[DFT-r2SCAN] ordered Ba0.5Ca0.5TiO3 in P4/mmm, No. 123, P4/mmm order with 67% unlike pairs: volume per atom = 12.1 Å3/atom
[DFT-r2SCAN] Na3PaF8 (sodium protactinium fluoride) in I4/mmm, No. 139, +2.4% uniaxial strain along [001], other dimensions held: lowest zone-centre optic mode frequency (negative when imaginary) = 41.89 cm^-1, one-third of the trace of the high-frequency dielectric tensor = 2.170, n_avg (long-wavelength limit, mean over directions) = 1.473, n_e − n_o = -0.009